Computed values

We ran PBEsol ΔSCF on r2SCAN+rVV10 geometries on an N atom (in C4H10N; bonded to H and C, and to Ti of the surface) of the adsorbed product of the step SiH2(NHtBu)2 → SiH2(NHtBu)* + NHtBu* on bare TiN(100) (coverage 0.86 per nm²) (remark: its lab check passed, but had no case like this; the program warned about the relaxation's electronic state; the product may have lower forms; the hole is probably overscreened in this small cell) and found that its binding energy of the N 1s photoemission line (zero at the Fermi level, calibrated using one measured line) is 397.72 eV and its XPS chemical shift of N 1s from the substrate component is 0.29 eV.

We ran PBEsol ΔSCF on r2SCAN+rVV10 geometries on an N atom (bonded to H, and to O and 2 Hf of the surface) of intact adsorbed NH on surface-hydroxylated m-HfO2(-111) (2.3 OH_t and 2.3 OH_br per nm²) (areal coverage of 0.76 per square nanometer) (remark: its lab check passed, but had no case like this) and found that its N 1s binding energy (referenced to the vacuum level of the adsorbate-free surface, calibrated to one measured line) is 404.53 eV.

When an N atom (in NO; bonded to O, and to C of the surface) of reacted NO (turned into CH3NO (with CH3 from the slab, on Si)) on amorphous SiO2 surface at a coverage of 4.1 Si-CH3 groups per nm² (areal coverage of 0.69 per square nanometer) is calculated with PBEsol ΔSCF on r2SCAN+rVV10 geometries (remark: its lab check passed, but had no case like this; one small patch, and a learned potential made the glass; other products may be lower; less sure, as electrons probably drifted into a level that the hole pulls down; about the mean of a spin-split line), the N 1s binding energy (referenced to the vacuum level of the adsorbate-free surface, calibrated to one measured line) is 405.70 eV.

We ran PBEsol ΔSCF on r2SCAN+rVV10 geometries on an N atom (bonded to 2 C and Ge; N-C 1.47 to 1.48 Å, N-Ge 1.89 Å) of intact adsorbed Ge(NMe2)4 on bare Cu(111) (coverage 1.14 per nm²) (remark: its lab check passed, but had no case like this; the hole is probably overscreened in this small cell) and found that its binding energy of the N 1s photoemission line (zero at the Fermi level, calibrated using one measured line) is 399.35 eV.

When a surface N atom (bonded to 2 H and 2 Si; donating 2 H bonds to N; 1.4 Å below the adsorbate-free surface's top heavy atom) beside the adsorbed product of the step N-WCl4* + N2H4 → N-WCl3(NHNH2)* + HCl (earlier: WCl5 binds at N-H and loses Cl as HCl) on β-Si3N4(0001) with 6.0 NH2 and 6.0 NH per nm² (coverage 0.67 per nm²) is calculated with r2SCAN ΔSCF on r2SCAN+rVV10 geometries (remark: its lab check passed, but had no case like this; the product may have lower forms), the N 1s binding energy (referenced to the vacuum level of the adsorbate-free surface, calibrated to one measured line) is 402.85 eV, the XPS chemical shift of N 1s from the substrate component is 2.43 eV, the initial-state contribution to the N 1s core-level shift relative to the substrate peak is 1.97 eV and the N 1s XPS shift due to final-state effects, measured from the substrate's own peak is 0.46 eV.

When an N atom (in a molecule with no bond to the surface; bonded to 2 C and Mo; one of 2 alike) of intact adsorbed Mo(NtBu)2(NMe2)2 on hydroxylated α-Al2O3 (0001) facet with bridge-bonded OH at a surface concentration of 15.3/nm² (areal coverage of 0.73 per square nanometer) is calculated with HSE06 ΔSCF on r2SCAN+rVV10 geometries (remark: its lab check passed, but had no case like this), the N 1s binding energy (referenced to the vacuum level of the adsorbate-free surface, calibrated to one measured line) is 402.44 eV.

We ran RPBE ΔSCF on r2SCAN+rVV10 geometries on a surface N atom (bonded to 5 Ta, and to Si of the adsorbate; 0.6 Å below the adsorbate-free surface's top heavy atom) beside intact adsorbed SiH2(NEt2)2 on distorted cubic TaN(100) without adsorbates (areal coverage of 0.65 per square nanometer) (remark: its lab check passed, but had no case like this; the thin slab distorts; the surface is metastable, as it has a lower form; the slab is probably too thin, so it may be 0.4 eV off) and found that its binding energy of the N 1s photoemission line (zero at the Fermi level, calibrated using one measured line) is 397.98 eV and its XPS chemical shift of N 1s from the substrate component is -0.47 eV.

We ran PBEsol ΔSCF on r2SCAN+rVV10 geometries on an N atom (in C4H13N2Si; bonded to 2 C and Si; one of 2 alike) of the adsorbed product of the step Si-H* + SiH(NMe2)3 → Si-SiH(NMe2)2* + HNMe2 on H:Si0.5Ge0.5(100)-(2×1) with both atoms of every dimer singly H-terminated (areal coverage of 0.82 per square nanometer) (remark: its lab check passed, but had no case like this; one random arrangement of the alloy; the product may have lower forms) and found that its N 1s binding energy (referenced to the vacuum level of the adsorbate-free surface, calibrated to one measured line) is 402.99 eV.

When an N atom (in C4H12N2Ti; bonded to 2 C and Ti, and to W of the surface) of the adsorbed product of the step Ti(NMe2)3* → Ti(NMe2)2* + NMe2* (earlier: Ti(NMe2)4 dissociates at its bond to NMe2) on adsorbate-free W (110) facet (areal coverage of 0.88 per square nanometer) is calculated with RPBE ΔSCF on r2SCAN+rVV10 geometries (remark: its lab check passed, but had no case like this; the product may have lower forms), the binding energy of the N 1s photoemission line (zero at the Fermi level, calibrated using one measured line) is 398.51 eV.

When an N atom (bonded to H, N and C) of intact adsorbed benzotriazole on clean monoclinic ZrO2(-111) surface (areal coverage of 0.75 per square nanometer) is calculated with HSE06 ΔSCF on r2SCAN+rVV10 geometries (remark: its lab check passed, but had no case like this), the N 1s binding energy (referenced to the vacuum level of the adsorbate-free surface, calibrated to one measured line) is 407.61 eV.

When an N atom (in C8H19N2Ta; bonded to 2 C and Ta) of the adsorbed product of the step O-H* + O-Ta(NtBu)(NEt2)2* → (O)2Ta(NtBu)(NEt2)* + HNEt2 (earlier: Ta(NtBu)(NEt2)3 binds at O-H and loses NEt2 as HNEt2) on amorphous Ta2O5 with 4.7 OH per nm² (coverage 0.79 per nm²) is calculated with r2SCAN ΔSCF on r2SCAN+rVV10 geometries (remark: its lab check passed, but had no case like this; one small patch, and a learned potential made the glass; the surface is metastable, as it has a lower form; the product may have lower forms), the N 1s binding energy (referenced to the vacuum level of the adsorbate-free surface, calibrated to one measured line) is 402.41 eV.

When an added N atom (bonded to 3 Ti at 2.00 to 2.29 Å and 2 Zr at 2.16 to 2.39 Å; 1.4 Å outside the electrode's outer plane that the polarization points away from) at interstitial N (1.4 Å outside the electrode's outer plane that the polarization points away from) in a stack of orthorhombic Hf0.5Zr0.5O2 between TiN(111) electrodes with 5.6 more O per nm² is calculated with PBEsol ΔSCF on r2SCAN geometries (remark: atoms' shifts narrowly missed their lab check; one small model of the interface; the oxide has a head-to-head domain wall; includes a wider rearrangement of the stack; atoms move off their sites), the N 1s CEBE (zero at E_F, scale calibrated to one measured line) is 396.76 eV, the N 1s XPS chemical shift from the mean line of the electrode interior in the defect-free stack is -0.48 eV, the initial-state part of ΔE_B(N 1s) w.r.t. the mean E_B of interior electrode sites with the defect absent is -0.50 eV and the final-state (FS) part of the nitrogen 1s photoemission shift from the average line inside the electrode before the defect is introduced is 0.02 eV.